Calculated properties

| Formula | Space group | Theory | Elastic constant (C11) [GPa] | Elastic constant (C12) [GPa] | Elastic constant (C13) [GPa] | Elastic constant (C33) [GPa] | Elastic constant (C44) [GPa] | Elastic constant (C14) [GPa] |
|---|---|---|---|---|---|---|---|---|
| caesium bismuth bromide | P-3m1 | r2SCAN+rVV10 | 25.7 | 10.2 | 10.3 | 29.3 | 8.5 | 0.5 |